Computed values

Q: What does LAK on r²SCAN geometries give for a Ga atom (bonded to 4 O at 1.87 to 1.92 Å) in a-InGaZnO4 (cooling rate 270 K/ps) (pristine structure from quench run 2) (remark: such values missed their lab check; a learned potential made the glass)?
A: The ⁷¹Ga quadrupolar coupling constant C_Q is 12.8 MHz.

Q: What does DFT-r2SCAN give for a Ga atom (bonded to 4 O; 3.82 Å from the defect) at an O vacancy (charge +2; the missing O was bonded to 1 In, 1 Ga and 1 Zn; nearest metals In at 2.2 Å, Ga at 2.5 Å, Zn at 2.7 Å, Zn at 3.0 Å and Ga at 3.8 Å) in amorphous In-Ga-Zn oxide (In:Ga:Zn = 1:3:2) (remark: such values missed their lab check; a learned potential made the glass; includes a lasting rearrangement of the glass)?
A: The ⁷¹Ga quadrupolar coupling constant C_Q is 22.6 MHz and the asymmetry parameter η of the electric field gradient tensor is 0.45.

Task: estimate the r²SCAN with semicore states result for a Ga atom (bonded to 5 O at 1.85 to 2.02 Å) in amorphous Ga2O3 (defect-free, quenched sample 3) (remark: such values missed their lab check; a learned potential made the glass).
Answer: ⁷¹Ga quadrupolar coupling constant C_Q -21.2 MHz

Task: estimate the HSE06 on r²SCAN geometries result for a Ga atom (bonded to 4 O at 1.78 to 1.91 Å) in amorphous InGaZnO_x (In/Ga/Zn molar ratio 2/1/1) (pristine structure from quench run 7) (remark: such values missed their lab check; a learned potential made the glass; the sign means little, as η is near 1).
Answer: ⁷¹Ga quadrupolar coupling constant C_Q -18.2 MHz